In3TiSe3S2 (Pm) was studied in HSE06, where its theoretical electronic band gap equals 0.00 eV.
Within r²SCAN+rVV10, the (001) face of Mo2W3O15 (#11) is found to have an ionization potential (semilocal DFT) of 8.79 eV and a CBM depth below vacuum (semi-local functional) of 7.08 eV.
Within r2SCAN, Th2SrBaCs4O8 (#12) is found to have a bulk elastic modulus of 64 GPa.
Within an optimally tuned hybrid (PBE-based), AlSiTe (R-3m) is found to have a tuned SR EXX fraction of 21.1 % and a mean-square spread of the Wannier orbital chosen for optimal tuning of 2.28 Å².
Within an optimally tuned hybrid (PBE-based, with a spin-orbit correction), PdBaO3 (#194) is found to have a theoretical difference between the minimum direct gap and the fundamental gap with the optimally tuned hybrid functional of 0.00 eV.
ZrHf3C3N (#221) was studied in r2SCAN, where its mean atomic volume equals 12.4 Å³/atom.
TaTl2O4 (#139) was studied in r2SCAN (remark: the magnetic order is undecided), where its site magnetic moment (max.) equals 0.10 μ_B, its magnetisation μ0M equals 0.03 T, its abs((N_↑ − N_↓)/(N_↑ + N_↓)) at EF equals 5 % and its ferromagnetic stabilization energy relative to the lowest competing magnetic order equals 1 meV per magnetic atom.
Within r2SCAN, the (110) face of WLi2O4 (#227) is found to have a surface energy σ of 0.61 J/m².
Within r2SCAN, Al2CoMo3Ti2 (#12) (remark: the magnetic order is undecided) is found to have a site magnetic moment (max.) of 1.19 μ_B, a magnetisation μ0M of 0.00 T, an abs((N_↑ − N_↓)/(N_↑ + N_↓)) at EF of 0.00 % and a ferromagnetic stabilization energy relative to the lowest competing magnetic order of -1.5 meV per magnetic atom.
Within r2SCAN, V8Nb3S21 (#147) is found to have a density ρ of 3.69 g/cc, a formation energy with respect to competing phases of 37 meV per atom and a cohesive energy (E_coh) of 4.81 eV atom⁻¹.
TlHf12C8Sb8 (#166) was studied in r2SCAN, where its modulus of rigidity (G) equals 35 GPa and its Young's modulus (Y) equals 87 GPa.
Ga2NiSrGe (#107) was studied in r2SCAN, where its density ρ equals 6.27 g/cc, its formation energy with respect to competing phases equals 50 meV per atom, its cohesive energy (E_coh) equals 3.70 eV atom⁻¹ and its total density of states (TDOS) at EF equals 0.40 per eV per atom.
Within HSE06, Zn2Li8As2Se3 (#166) is found to have a theoretical electronic band gap of 1.58 eV.
Within r2SCAN, LiB3N (#164) is found to have a mean atomic volume of 7.9 Å³/atom.
Within r2SCAN, the (221) face of Ru2WSc (#225) is found to have a surface energy σ of 2.15 J/m².
CoTc3Th2Si4 (#72) was studied in r2SCAN, where its mean formation energy of a set of vacancies equals 2.59 eV.